Simulation summary

| compound | symmetry | method | result |
|---|---|---|---|
| Zn4AuAg | F-43m | r2SCAN | average Bader volume per Ag atom 17.3 Å3; average Bader volume per Au atom 21.3 Å3; average Bader volume per Zn atom 12.7 Å3 |
| Ca3AsP | P2_1/c | r2SCAN+rVV10 | average Bader volume per Ca atom 15.4 Å3; average Bader volume per As atom 44.9 Å3; average Bader volume per P atom 40.8 Å3 |
| CdIn2Te4 | I-42m | r2SCAN+rVV10 | average Bader volume per Cd atom 24.5 Å3; average Bader volume per In atom 24.5 Å3; average Bader volume per Te atom 43.1 Å3 |
| Al3Ru | Cmcm | r2SCAN | average Bader volume per Ru atom 32.1 Å3; average Bader volume per Al atom 9.3 Å3 |
| BiSb3Te3S3 | Cm | r2SCAN+rVV10 | average Bader volume per Bi atom 23.8 Å3; average Bader volume per Sb atom 23.7 Å3; average Bader volume per Te atom 40.0 Å3; average Bader volume per S atom 27.6 Å3 |
| CrW2V | P4/mmm | r2SCAN | average Bader volume per V atom 9.9 Å3; average Bader volume per W atom 17.6 Å3; average Bader volume per Cr atom 10.9 Å3 |
| VFeMg6O8 | Cmmm | r2SCAN+U | average Bader volume per Mg atom 4.5 Å3; average Bader volume per Fe atom 8.8 Å3; average Bader volume per V atom 9.2 Å3; average Bader volume per O atom 13.5 Å3 |
| VMn2Tl3Se6 | C2/m | r2SCAN | average Bader volume per Tl atom 27.9 Å3; average Bader volume per Mn atom 11.7 Å3; average Bader volume per V atom 11.2 Å3; average Bader volume per Se atom 27.8 Å3 |
| Pd8Mg2Te | Immm | r2SCAN | average Bader volume per Mg atom 5.5 Å3; average Bader volume per Pd atom 19.0 Å3; average Bader volume per Te atom 17.8 Å3 |
| LaAu10Zn2 | Fmmm | r2SCAN | average Bader volume per La atom 20.8 Å3; average Bader volume per Au atom 19.9 Å3; average Bader volume per Zn atom 11.3 Å3 |
| IrVTi2 | P4_2/mmc | r2SCAN | average Bader volume per Ti atom 10.7 Å3; average Bader volume per V atom 12.0 Å3; average Bader volume per Ir atom 25.9 Å3 |
| TiLiKTe3 | P2_1/m | r2SCAN+rVV10 | average Bader volume per K atom 22.2 Å3; average Bader volume per Li atom 3.7 Å3; average Bader volume per Ti atom 11.3 Å3; average Bader volume per Te atom 45.3 Å3 |
| AgCaBa2 | P4mm | r2SCAN | average Bader volume per Ba atom 47.9 Å3; average Bader volume per Ca atom 30.6 Å3; average Bader volume per Ag atom 46.4 Å3 |
| Pd12Sn3Ge | P4/mmm | r2SCAN | average Bader volume per Pd atom 15.9 Å3; average Bader volume per Sn atom 15.4 Å3; average Bader volume per Ge atom 13.8 Å3 |
| C12H8CdN4O2 | P2_1/c | r2SCAN+rVV10 | average Bader volume per Cd atom 15.0 Å3; average Bader volume per C atom 9.9 Å3; average Bader volume per O atom 16.5 Å3; average Bader volume per N atom 13.2 Å3; average Bader volume per H atom 6.7 Å3 |
| AuPtPdY | Pmmm | r2SCAN | average Bader volume per Y atom 12.8 Å3; average Bader volume per Pd atom 17.7 Å3; average Bader volume per Pt atom 20.7 Å3; average Bader volume per Au atom 20.0 Å3 |